Computed values

Calculations on cyclo[CH2CH2CH2CH2CH2]* → cyclo[CH2CH2CH2CH2CH]* + H* on Rh(111) with rev-vdW-DF2 yield a breaking C-H bond distance at the TS of 1.56 Å, a modulus of the imaginary harmonic frequency of the transition structure on a rigid slab of 765 cm-1, a Q_ads^TS (Bader, net) of 0.02 e and a ZPVE correction to the forward barrier height of -0.13 eV.
Calculations on the adsorbed product of the step TiCl3* → TiCl2* + Cl* (earlier: TiCl4 dissociates at its bond to Cl) on adsorbate-free Ru (0001) facet (coverage = 0.99/nm2) with r2SCAN on r2SCAN+rVV10 geometries (remark: the product may have lower forms) yield a work function after adsorption of 4.74 eV.
With PBE0-D3(BJ)//ωB97X-D3(BJ), we obtain for the gas-phase dissociation Ni(EtCp)F → NiF + EtCp (remark: not checked against measurements) a ΔE_diss(0 K) of 3.65 eV.
Calculations on an O atom (in HO2; bonded to O, and to 2 Hf of the surface) of reacted H2O2 (split into HO2 (on Hf) and H (on O)) on bare monoclinic HfO2(-111) (coverage 0.76 per nm²) with r2SCAN ΔSCF on r2SCAN+rVV10 geometries (remark: not checked against measurements; other products may be lower) yield an initial-state part of the O 1s shift (relative to O bonded to H and O in gaseous H2O2) of -0.32 eV.
With r2SCAN+rVV10, we obtain for the reaction PH2(tBu) → C4H10P* + H* (by P-H scission, with the H going to the surface's O, opening one of the surface's Si-O bonds; PH2(tBu) = (tert-butyl)phosphine) on dried a-SiO2 substrate with strained Si exposed at the surface and free OH at 1.4 groups/nm² (1.45 nm² periodic slab model) (remark: not checked against measurements; one patch of a glass that a learned potential made; the slab has a lower form) an adsorbed-product state energy with respect to the isolated reactants of -1.36 eV.
With HISS, we obtain for an In-on-As antisite (In_As) in CuAu-I ordered InGaAs2 (net spin moment: 1 μB for charge +1, 0 μB for charge 0) (remark: from an extrapolated curve; such barriers missed their lab check, and real ones can be far lower) a hole capture barrier Eb (classical, CCD, initial charge state q = 0) of 0.01 eV.
With B2GP-PLYP-D3(BJ)//ωB97X-D3(BJ), we obtain for gaseous IrCl(CO) (name: carbonylchloroiridium) (remark: the singlet is spin-contaminated, so the true gap is probably about twice this) a relative electronic energy of the singlet (triplet = 0) of 0.26 eV.
With r2SCAN+rVV10, we obtain for the initially bare amorphous InGaZnO4 surface at an adsorbed HCl coverage of 7.7 nm⁻² (in-plane supercell area: 1.16 nm2) (remark: a rebuilt layer, which a real surface needn't reach; one patch of a glass that a learned potential made) a q_H from Bader charge analysis, averaged over added H with 1 O in the first coordination shell of 0.62 e and an average H–O distance for added H with 1 bonded O neighbours of 0.980 Å.